DFT results

the product complex of the gas-phase ligand exchange WO2Cl2 + Al(N(CH3)2)3 → WO2(N(CH3)2)Cl + Al(N(CH3)2)2Cl (multiplicity = 1) was studied in ωB97X-D3(BJ), where its d(W–Cl) for the bond broken by the reaction equals 4.60 Å, its Mayer bond order for the tungsten–chlorine bond that undergoes cleavage in the reaction equals 0.00, its d(Al–N) for the bond broken by the reaction equals 4.42 Å, its Mayer bond order for the aluminum–nitrogen bond that undergoes cleavage in the reaction equals 0.00, its tungsten–nitrogen distance for the bond that the reaction forms equals 1.92 Å and its MBO of the W–N bond that forms in the reaction equals 1.28.